Simulation summary

intermetallic Y2Mg2Pd3 in C2/m by r2SCAN -> minimum magnesium–palladium bond distance d_min 2.69 angstrom, minimum yttrium–palladium bond distance d_min 2.84 angstrom, closest Pd–Pd contact distance 2.95 angstrom
intermetallic Pd8Ag2Bi in C2/m by r2SCAN -> closest Pd–Pd contact distance 2.75 angstrom, minimum palladium–silver bond distance d_min 2.79 angstrom, minimum palladium–bismuth bond distance d_min 2.81 angstrom